ScBi3S6 [R-3], As substituting for S (site 2 of 2), 1 in 24 / hybrid DFT (HSE06) (remark: doubtful) / calculated occupied-unoccupied gap 0.991 eV